Calculated properties

ωB97M-V/SMD//B3LYP-D4 with 12 explicit outer waters and a learned potential's vibrations gives the aqueous conversion of [Zr(C3H7NO2)(OH)4(H2O)] (octahedral, singlet, ligand bound by 1 carboxyl O, protonated at amine N) to [Zr(C3H6NO2)(OH)3(H2O)] (octahedral, singlet, ligand bound by 1 amine N and 1 carboxyl O) (balanced by liquid water; ligand, in any protonation state: β-alaninate) (remark: not checked against measurements; unsure by about 10 kJ/mol) a standard free energy change ΔG° at 25 °C of 23.0 kJ/mol.